First-principles data

According to r2SCAN+SOC, the Au_Cd defect (site 2 of 3) in Cd5HgO6 (space group No. 12) (1 of 15 replaced) has a DOS within ~0.4 eV of EF of 0.079 states/eV per atom.

At the DFT-LDA level, the Sn_Nb defect in ordered Ta0.5Nb0.5C (space group No. 187) (1 of 8 replaced) (remark: doubtful) shows a DOS within ~0.4 eV of EF of 0.353 states/eV per atom.

According to DFT (PBEsol), Au6In (space group No. 123) (remark: doubtful: the k-mesh, or the interpolation on it, may be too coarse) has a DOS within ~0.4 eV of EF of 0.318 states/eV per atom.

According to r2SCAN meta-GGA, Ta substituting for Ti in TiNb2 (space group I4/mmm) (1 in 9) has a DOS within ~0.4 eV of EF of 1.511 states/eV per atom.

According to vdW-DF, Sc3Mn2CuPb3 (space group Amm2) has a DOS within ~0.4 eV of EF of 0.815 states/eV per atom, a spin polarization near the Fermi level of -41.11 % and a maximum site-projected spin moment of 3.493 Bohr magnetons.

According to HISS, the neutral Si_Rh defect in SrRh2SiAs (space group No. 107) (simulation box of 25 atoms) has a DOS within ~0.4 eV of EF of 0.280 states/eV per atom.

According to DFT (PBEsol), the neutral V_Zn defect in Cu3Zn (space group No. 12) (simulation box of 32 atoms) has a DOS within ~0.4 eV of EF of 0.281 states/eV per atom.

At the DFT (PBEsol) level, the Au_Ir defect (site 1 of 2) in Ti2MnIr2NiAl2 (space group No. 115) (1 of 8 replaced) shows a DOS within ~0.4 eV of EF of 0.442 states/eV per atom.

According to HISS, a vanadium atom occupying a W lattice site in Nb4W2C5 (space group No. 5) (with 16.7% vanadium) has a DOS within ~0.4 eV of EF of 0.302 states/eV per atom.

According to optPBE-vdW, TaWGe (space group No. 157) has a DOS within ~0.4 eV of EF of 0.422 states/eV per atom.

At the DFT-LDA level, Ga3Al2N2Sb3 (space group No. 8) shows a DOS within ~0.4 eV of EF of 0.149 states/eV per atom.

According to MS0, a neutral Pd vacancy in YPd4P2 (space group P42/mnm) (28-atom cell) has a DOS within ~0.4 eV of EF of 0.557 states/eV per atom.